Sc2CoIn (space group P4/mmm), element: Co, hole: whole | r²SCAN, with a whole hole | X-ray absorption cross section at the first maximum of the cobalt K edge in the full-core-hole approximation: 0.019 Mb